Simulation summary

- Al3AsSb2 (space group P3m1): PET-OMAD-S (machine-learned potential) elastic stiffness coefficient c44 26.04 GPa
- VSSe, two-dimensional structure, lattice fixed to that of MoSSe: PBE net magnetization 0.3 Bohr magnetons per atom